| Compound | Space group | Case | Theory | Result | measured |
|---|---|---|---|---|---|
| CaNiO2 | Fd-3m | start: HSE06 | DFT (HSE06) | HSE06 starting-point band gap for G0W0 4.84 eV | - |
| KCuTe2 | P4/nmm | - | r2SCAN+rVV10, for the best-conducting or the mean polarisation | energy of the lowest-lying plasmon mode for the most conducting or the mean polarization 2.74 eV | - |
| AuPF2 | I-42d | - | r2SCAN+rVV10 | computed direct band gap 1.83 eV | - |
| rock-salt SiTe | - | - | r2SCAN+rVV10 | D_calc 5.42 g/cc; E_coh per atom 3.41 eV/atom; density of states at the Fermi energy 0.207 per eV per atom | - |
| Cu2InCrS4 | Cm | - | DFT (r2SCAN) | ΔHf -0.65 eV/atom | - |
| Co3Si7 | Im-3m | nonmagnetic calculation | DFT (r2SCAN) | average volume per atom 12.4 Å³/atom | - |
| TaIO2F4 | C2 | - | r2SCAN+D4 | ΔHf -2.41 eV/atom | - |
| LiYSb2 | P4/nmm | - | DFT (r2SCAN) | min ω_opt(Γ) 55 cm⁻¹; maximum phonon frequency ω_max at the Gamma point (no NAC) 360 cm⁻¹ | - |
| B1 TiO | - | - | DFT (r2SCAN) | ΔHf -2.51 eV/atom | formation enthalpy = -519.7 kJ/mol (cubic, 298 K) |
| AlHS | P3m1 | - | HSE06+D3 | computed direct band gap 4.95 eV; D_calc 1.85 g/cc; signed distance to the hull of all other phases (positive above) 101 meV atom⁻¹ | - |
| takedaite (Ca3(BO3)2) | - | - | r2SCAN+rVV10 | D_calc 3.17 g/cc; signed distance to the hull of all other phases (positive above) -60 meV atom⁻¹; E_coh per atom 6.50 eV/atom | density = 3.096 g/cm³ (calculated from X-ray cell) |
| Sc2B2C | R-3m | - | r2SCAN+rVV10 | ΔHf -0.70 eV/atom | - |
| Nb2SbH2Te3 | Pm | - | DFT (r2SCAN) | ΔHf -0.38 eV/atom | - |
| TlGeI2Cl | Cm | - | hybrid DFT (HSE06) | computed direct band gap 1.04 eV; computed band gap in the presence of spin-orbit coupling 0.93 eV | - |
| Ba2ThMn2As4 | C2/m | - | hybrid DFT (HSE06) | ΔHf -1.20 eV/atom | - |
| Cs3Ga3As4O12 | P-43m | - | r2SCAN+rVV10 | average volume per atom 22.3 Å³/atom | - |